| Crystal | Symmetry | Theory | Result |
|---|---|---|---|
| AgTeBr4 | Cccm | r²SCAN+rVV10 | shortest Te–Br bond length 2.71 Å; shortest Ag–Br bond length 2.85 Å |
| PdVTe₄ | Cm | r²SCAN+rVV10 | shortest V–Te bond length 2.57 Å; shortest Pd–Te bond length 2.71 Å |
| C₁₀H₁₀HgI₂N₄ | P1̄ | r²SCAN+rVV10 | shortest C–H bond length 1.08 Å; minimum N–N interatomic distance 1.27 Å; shortest C–N bond length 1.34 Å; shortest Hg–N bond length 2.30 Å; shortest Hg–I bond length 2.69 Å |
| Ba₄MgZn₃ | P4/mmm | r²SCAN | shortest Ba–Zn bond length 3.54 Å; shortest Ba–Mg bond length 3.65 Å |
| LiAg₂Cl₆ | P2₁/c | r²SCAN+rVV10 | shortest Ag–Cl bond length 2.37 Å; shortest Li–Cl bond length 2.37 Å |
| Pd₆Au₅Zn | Cmmm | r²SCAN | shortest Pd–Zn bond length 2.66 Å; shortest Pd–Au bond length 2.70 Å |
| La2CoCuC | P4/mmm | r²SCAN | shortest Co–C bond length 1.81 Å; shortest La–C bond length 2.66 Å; shortest La–Cu bond length 3.22 Å |
| Ti₄CSb₂ | I4/mmm | r²SCAN | shortest Ti–C bond length 2.09 Å; shortest Ti–Sb bond length 2.86 Å |
| La₂Ru₁₂As₇ | P6̄ | r²SCAN | shortest Ru–As bond length 2.31 Å; shortest La–As bond length 3.08 Å |
| In2AlF5 | C2/c | r²SCAN+rVV10 | shortest Al–F bond length 1.78 Å; shortest In–F bond length 2.31 Å |
| Ca₃EuTi₄O₁₂ | Pm | r²SCAN | shortest Ti–O bond length 1.94 Å; shortest Ca–O bond length 2.35 Å; shortest Eu–O bond length 2.42 Å |
| Cu14GeSi | Amm2 | r²SCAN | minimum Cu–Cu interatomic distance 2.51 Å; shortest Cu–Si bond length 2.52 Å; shortest Cu–Ge bond length 2.55 Å |